Computed values

When the (010) facet of monoclinic GeNSr₂Zn (P2₁/m) (3.8 Å film) is calculated with GGA-PBEsol, the ionization potential (IP) is 2.41 eV.
We ran HSE on the (010) facet of monoclinic GaInTe₃ (Cc) (12.8 Å film) and found that its ionization potential (IP) is 5.74 eV.
We ran TM on a sheet of WMoS2Te2 (Pm) (3 layers) (remark: doubtful) and found that its ionization potential (IP) is 4.94 eV.
When a sheet of SbS2 is calculated with GGA-PBEsol, the ionization potential (IP) is 4.76 eV.